Simulation summary

## (010)-oriented MgHg₂Te₃ surface (No. 36), outermost layer MgHg₂Te₃, subsurface MgHg₂Te₃, from the bulk band edges
r2SCAN+rVV10 results
electron affinity: 4.7 eV

## BaSr2MgSi2O8 (P-3m1), (11-20) surface, ending in 2 O over BaSr2MgSi2O4
r2SCAN results
filled surface states above valence top: 0.54 eV
empty surface states below conduction bottom: 1.19 eV
tensile surface stress averaged over directions: 0.6 N/m

## LaY7O12 (C2/c)
r2SCAN results
formation energy: -3.8 eV per atom

## (0001)-oriented Ba₃Al₃P₅ surface (No. 167), outermost layer 3 Ba, subsurface 3 P
r2SCAN+rVV10 results
tensile surface stress averaged over directions: 0.1 N/m

## Sr₃MgGeN₄ (No. 52), neutral N-site vacancy, 8e (0.02, 0.08, 0.66), N-rich environment
r2SCAN results
unrelaxed formation energy: 3.09 eV
change of net moment: 1 μB

## cubic strontium titanium oxide (No. 221), Sr-site Co
r2SCAN with HSE06 band edges results
remark: The perfect crystal gains by a distortion that a defect or a carrier set off in another calculation, so it is probably unstable at 0 K, and these numbers are for the undistorted form
unpaired electrons (charge +3): 2
unpaired electrons (charge 0): 3
unpaired electrons (charge -1): 2

## (101)-oriented BaLa₂CoS₅ surface (No. 140), outermost layer half a layer of S, subsurface La
r2SCAN results
moment within spheres of topmost atoms (Co): 2.29 μB

## Ra(NH₃)₂(BH₄)₂ (No. 30)
r2SCAN+rVV10 results
formation energy: -0.4 eV per atom